LiAuCm4O8 (Cmmm, orthorhombic) by DFT-r2SCAN => electron effective mass along [100] 0.94 m_0, electron effective mass along the c axis 0.94 m_0
RbAg2SbS4 (P3221, trigonal) by r2SCAN+rVV10 => electron effective mass in the ab plane 0.24 m_0, electron effective mass along the c axis 0.25 m_0